crystal  symmetry  functional  formation energy [eV per atom]
Ca4IrCu  C2/c, no. 15  PET-OMAD-S (machine-learned potential)  -0.19